monoclinic Ca₃La₂Si₄(1 1 1̄) surface [P2₁/c, no. 14], top layer half a layer of Ca, then La by DFT (r2SCAN) => mean surface energy 0.95 J/m², mean tensile surface stress averaged over directions 0.5 N/m
hexagonal CaHg₂(0001) surface [P6/mmm, no. 191], top layer Ca, then 2 Hg and, on the other side, top layer 2 Hg, then Ca by DFT (r2SCAN) => mean surface energy 0.67 J/m², mean tensile surface stress averaged over directions 0.0 N/m
tetragonal BaCe₂ZnS₅(1 1 2) surface [I4/mcm, no. 140], top layer half a layer of Zn₂S₂, then S by DFT (r2SCAN) => mean surface energy 0.61 J/m², filled surface states above valence top 0.18 eV, mean tensile surface stress averaged over directions 0.5 N/m
monoclinic La₆SbP₂Se₃(1 0 0) surface [C2/m, no. 12], top layer La, then SbSe and, on the other side, top layer La₂PSe, then La₂PSe by r²SCAN+rVV10 => mean surface energy 0.71 J/m², mean tensile surface stress averaged over directions 1.0 N/m
hexagonal La₂In(101̄0) surface [P6̄m2, no. 187], top layer 2 La, then LaIn and, on the other side, top layer LaIn, then LaIn by DFT (r2SCAN) => mean surface energy 0.91 J/m², mean tensile surface stress averaged over directions 0.6 N/m
rhombohedral Ta₆Zn₇(101̄1) surface [R3̄m, no. 166], top layer Ta, then Zn and, on the other side, top layer Ta, then 2 Zn by DFT (r2SCAN) => mean surface energy 2.41 J/m², mean tensile surface stress averaged over directions 2.0 N/m
C40 TiSi₂(101̄1) surface, top layer 2 Si, then Si and, on the other side, top layer Si, then TiSi by DFT (r2SCAN) => mean surface energy 1.92 J/m², mean tensile surface stress averaged over directions 0.7 N/m
Sc7AsS5 [Cmcm], (001) surface, ending in half a plane of S over Sc and S and, on the other side, ending in half a plane of S over Sc by DFT (r2SCAN) => mean surface energy 1.02 J/m², mean tensile surface stress averaged over directions 0.8 N/m
NaNiF3 [Pnma], (010) surface, ending in NaF over F and, on the other side, ending in F over Ni by r²SCAN+U => mean surface energy 0.67 J/m², empty surface states below conduction bottom 0.75 eV, mean tensile surface stress averaged over directions 0.3 N/m
monoclinic Sr₂SnGeTe₄(1 0 1̄) surface [P2/m, no. 10], top layer SrGeTe₂, then Te and, on the other side, top layer Te, then SrSn by r²SCAN+rVV10 => mean surface energy 0.35 J/m², mean tensile surface stress averaged over directions 0.2 N/m
Cu2AlBS4 [I-4], (110) surface, ending in CuBS2 over S and, on the other side, ending in S over CuAl by DFT (r2SCAN) => mean surface energy 0.52 J/m², empty surface states below conduction bottom 0.65 eV, mean tensile surface stress averaged over directions 0.7 N/m
monoclinic GaAl₂N₃(1 1 1) surface [Cm, no. 8], top layer Ga₂AlN₃, then Al₃N₃ and, on the other side, top layer Al₃N₃, then Ga₂AlN₃ by DFT (r2SCAN) => mean surface energy 2.22 J/m², filled surface states above valence top 0.37 eV, empty surface states below conduction bottom 0.74 eV, mean tensile surface stress averaged over directions -1.7 N/m